When beta-GeS2 (space group P21/c) is calculated with HSE06 hybrid DFT, the calculated minimum direct band gap is 3.47 eV and the calculated E_g (with SOC) is 3.46 eV. In experiments on GeS2 (phase not stated), the band gap is 3.4 eV.
When CsH3P2O7·H2O (space group P-1) is calculated with r2SCAN meta-GGA, the calculated minimum direct band gap is 6.42 eV.
When O4 Rh1 Ta1 (space group P2/c) is calculated with HSE06 hybrid DFT, the calculated minimum direct band gap is 2.54 eV, the calculated E_g (with SOC) is 2.30 eV and the calculated minimum vertical band gap in the presence of SOC is 2.56 eV.
We ran HSE06 hybrid DFT on Ba1 Gd2 Se4 (space group Pnma) and found that its calculated minimum direct band gap is 2.08 eV.
When Br5 K2 Mg1 Na1 (space group Cmc2_1) is calculated with HSE06 hybrid DFT, the calculated minimum direct band gap is 5.12 eV, the calculated E_g (with SOC) is 4.96 eV and the calculated minimum vertical band gap in the presence of SOC is 4.96 eV.
We ran HSE06 hybrid DFT on Ba1 Br2 P2 Sr3 (space group Cm) and found that its calculated minimum direct band gap is 2.20 eV and its calculated E_g (with SOC) is 2.11 eV.
We ran HSE06 hybrid DFT on F5 K1 O1 Rb2 Ru1 (space group I4mm) and found that its calculated minimum direct band gap is 3.31 eV.
When C12H18Br2 (space group P2_1/c) is calculated with HSE06 hybrid DFT, the calculated minimum direct band gap is 5.67 eV and the calculated E_g (with SOC) is 5.66 eV.
When C5H3CuN5O2 (space group C2/c) is calculated with r2SCAN+rVV10, the calculated minimum direct band gap is 0.85 eV.
We ran HSE06 hybrid DFT on C7H5N3O6 (space group P-1) and found that its calculated minimum direct band gap is 3.90 eV and its calculated E_g (with SOC) is 3.86 eV.
We ran HSE06 hybrid DFT on Ni1 O10 P2 V2 (space group P2_1/c) and found that its calculated minimum direct band gap is 3.33 eV.
When Dy1 K3 Se6 Y2 (space group C2/m) is calculated with r2SCAN+rVV10 (remark: 4f levels left out), the calculated minimum direct band gap is 2.76 eV.